Calculated properties

Q: What does optB88-vdW give for the Cd_Sb defect in SnSb2Te4 (R-3m) (1 out of 8) (remark: doubtful: it includes the strain energy of another functional's geometry)?
A: The substitution energy E_sub is -0.24 eV.